When IrO(hfac)* → IrO* + hfac* on the Ir(211) surface (hfac: hexafluoroacetylacetonate) is calculated with optB88-vdW//rev-vdW-DF2 (remark: the same calculation in rev-vdW-DF2 missed its lab check; the saddle is mainly another motion than the bond's breaking), the activation barrier from the adsorbed reactant is 0.52 eV.

We ran HSE06 on r2SCAN geometries on an O atom (bonded to 2 In and 1 Zn at 1.95 to 2.13 Å) in amorphous multicomponent oxide with In, Ga and Zn cations in a mole ratio of 2:1:1 (defect-free, quenched sample 7) (remark: such values missed their lab check; a learned potential made the glass) and found that its quadrupole coupling C_Q of ¹⁷O is -2.80 MHz.

When the etch step *MoF4 + *F → MoF5(g) (the Mo is an adatom, and takes F from the terrace) on Mo(110) with a terrace F density of 8.0 per nm² (1.12 nm² cell) is calculated with RPBE//r2SCAN+rVV10 (remark: not checked against measurements), the reaction energy (to the adsorbed product in its lowest form found) is -0.05 eV.

We ran PBEsol ΔSCF on r2SCAN+rVV10 geometries on an F atom (in C5HF6O2; bonded to C; F-C 1.34 Å; one of 3 alike) of reacted hexafluoroacetylacetone (enol) (split into C5HF6O2 (on Hf) and H (on O)) on bare, unpassivated (1̄11) surface of the monoclinic polymorph of HfO₂ (coverage 0.76 per nm²) (remark: its lab check passed, but had no case like this; other products may be lower) and found that its core-level F 1s binding energy (from the vacuum level of the adsorbate-free surface, calibrated to one measured line) is 693.43 eV.

We ran transition-state theory on r2SCAN+rVV10 (no better than guessing on published processes) on the initial uptake of Mo(CO)6 after the inhibitor hexafluoroacetylacetone (enol) (100 Pa; a full layer wherever it stays) on bare W(110) versus amorphous Si₃N₄ with surface densities of 4.3 nm⁻² NH₂ and 4.3 nm⁻² NH (precursor at 10 Pa) (remark: this method missed its lab check on sticking probabilities; first steps on ideal surfaces, not a film's selectivity; one patch of a glass that a learned potential made; the limits are for a further step that takes 1 s or no time; the slab has a lower form; this approach missed its lab check on selectivity; uptake on W(110) is rough) and found that its lower limit of log10 of the uptake rate on W(110) over that on Si3N4 (250 °C) is 9.9, its lower limit of log10 of the uptake rate on W(110) over that on Si3N4 (350 °C) is 7.7, its upper limit of log10 of the uptake rate on W(110) over that on Si3N4 (250 °C) is 12.4 and its upper limit of log10 of the uptake rate on W(110) over that on Si3N4 (350 °C) is 10.1.

When the elementary reaction SiH₄* → SiH₃* + H* on the Si-terminated (111) surface of C54-phase TiSi₂ at a preadsorbed Ti coverage of 17.6 nm⁻² (1.36 nm² cell) is calculated with r2SCAN+rVV10//rev-vdW-DF2 (remark: not checked against measurements; may include the slab's own magnetism; an adsorbed state may be short-lived; it may split as it lands; the program warned about an electronic state), the reaction energy (each species adsorbed separately) is -2.68 eV.

When a two-atom system of uncharged Zn and Cs in free space (lowest electronic state found, classical scattering by the repulsive part of the potential, by centre-of-mass energy) is calculated with scalar-relativistic PBE0 (remark: not checked against measurements), the momentum-transfer cross section (at 100 eV) is 4.69 Å², the momentum-transfer cross section (at 300 eV) is 2.91 Å², the momentum-transfer cross section (at 1000 eV) is 1.63 Å² and the momentum-transfer cross section (at 3000 eV) is 0.859 Å².

We ran optB88-vdW//PBE0-D3(BJ) on the gas-phase reaction Al(CH3)Br2 → AlBr + CH3Br (remark: the same calculation in ωB97M-V missed its lab check on main-group barriers) and found that its activation enthalpy at 298 K (one step) is 358.1 kJ/mol.

We ran HSE06 on r2SCAN geometries on a Zn atom (neighbours O at 1.98, 2.00, 2.09 and 2.33 Å; H at 1.67 Å; nearest metal Ga at 2.99 Å; 1.67 Å from the defect) at an O vacancy holding one H (charge -1; as H on metal; the missing O was bonded to 2 In, 1 Ga and 1 Zn; nearest metals Ga at 1.9 Å, Zn at 1.9 Å, In at 2.1 Å, In at 2.3 Å and In at 3.7 Å) in amorphous multicomponent oxide with In, Ga and Zn cations in a mole ratio of 3:1:2 (remark: such values missed their lab check; a learned potential made the glass; metals trap two of the electrons, and in HSE06 such forms are almost never as stable as charge +1) and found that its quadrupole coupling C_Q of ⁶⁷Zn is 20.5 MHz and its field-gradient asymmetry η is 0.62.

When Pbcn HfO₂ doped with W on 12.5% of cation sites, charge-compensated by vacancies on 6.25% of cation sites (stress-free, one quasi-random Hf26W4O64 cell) is calculated with r²SCAN (remark: not checked against measurements), the energy relative to the polar Pca21 phase is -32.3 meV per formula unit.

When the initial uptake of tricarbonyl(trimethylenemethane)ruthenium after the inhibitor pyridine (100 Pa; a layer with a one-molecule gap in each cell wherever it stays) on bare C54-TiSi₂(001) surface relative to amorphous SiO₂ (OH density 4.1 nm⁻²) (precursor at 10 Pa) is calculated with transition-state theory on rev-vdW-DF2//r2SCAN+rVV10 (no better than guessing on published processes) (remark: this method missed its lab check on sticking probabilities; first steps on ideal surfaces, not a film's selectivity; one patch of a glass that a learned potential made; the reference surface relaxed to a lower form; the slab has a lower form; this approach missed its lab check on selectivity; uptake on TiSi2(001) is rough), the log10 of the uptake rate on TiSi2(001) over that on SiO2 (150 °C) is -11.4.

When interstitial H (charge 0; as H on metal; nearest metals Ga at 1.8 Å, Ga at 2.3 Å, Ga at 2.7 Å, Ga at 3.0 Å and Ga at 3.0 Å) in glassy Ga₂O₃ is calculated with LAK on r2SCAN geometries (remark: not checked against measurements; a learned potential made the glass; this form is never the stable one in HSE06), the standard deviation of the whole ESR pattern from In, Ga and H hyperfine splittings is 17.1 mT, the standard deviation of the whole ESR pattern from In, Ga and H hyperfine splittings (without the nucleus that adds most) is 5.5 mT and the participation ratio of the spin (as a share of a cell of about 180 atoms) is 0.017.